DFT results

With LAK on r²SCAN geometries, we obtain for an O atom (bonded to 2 In and 1 Ga at 1.86 to 2.13 Å) in low-density a-InGaZnO4 model with ρ = 4.75 g·cm⁻³ (defect-free, quenched sample 8) (remark: such values missed their lab check; a learned potential made the glass) a quadrupole coupling C_Q of ¹⁷O of 4.29 MHz.